Simulation summary

## RbCuMnF₆ (space group C2/m, no. 12)
r2SCAN+U results
density: 3.82 g/cm³
energy above competing phases: 17 meV/atom

## SrHgSbH (space group P3m1, no. 156)
DFT (r2SCAN) results
density: 7.10 g/cm³
cohesive energy: 2.35 eV/atom

## AuTeBr₈ (space group P1̄, no. 2)
r2SCAN+D4 results
density: 4.77 g/cm³
energy above competing phases: 0 meV/atom

## MgCrO₄ (space group Cmcm, no. 63)
DFT (r2SCAN) results
density: 3.22 g/cm³
cohesive energy: 5.04 eV/atom

## Y₂URu₂ (space group Pbam, no. 55)
DFT (r2SCAN) results
density: 9.02 g/cm³
energy above competing phases: 77 meV/atom
cohesive energy: 5.66 eV/atom
states at Fermi level: 1.05 per eV per atom

## LuBiV₂O₈ (space group I4̄m2, no. 119)
r2SCAN+rVV10 results
density: 6.34 g/cm³
energy above competing phases: 20 meV/atom
cohesive energy: 6.03 eV/atom

## CsH2AsO4 (space group P21)
DFT (r2SCAN) results
density: 3.62 g/cm³
energy above competing phases: 6 meV/atom
cohesive energy: 3.91 eV/atom
experimental value: CsH2AsO4 (I-42d): density = 3.53 g/cm³ (single crystal)

## GaNbO₄ (space group Pnc2, no. 30)
DFT (r2SCAN) results
density: 5.90 g/cm³
energy above competing phases: 22 meV/atom
cohesive energy: 5.98 eV/atom

## BeMoO₄ (space group P3₁21, no. 152)
DFT (r2SCAN) results
density: 3.27 g/cm³
energy above competing phases: 4 meV/atom
cohesive energy: 5.83 eV/atom

## MgGaAlO₄ (space group Imma, no. 74)
DFT (r2SCAN) results
density: 4.55 g/cm³
energy above competing phases: 18 meV/atom
cohesive energy: 5.61 eV/atom

## NaCu3TiS4 (space group P-43m)
DFT (PBE) results
density: 3.57 g/cm³
energy above competing phases: -38 meV/atom
cohesive energy: 4.06 eV/atom

## Y₂NbB₄N (space group P6₃/mmc, no. 194)
DFT (r2SCAN) results
density: 5.96 g/cm³
energy above competing phases: 97 meV/atom
cohesive energy: 6.52 eV/atom
states at Fermi level: 0.19 per eV per atom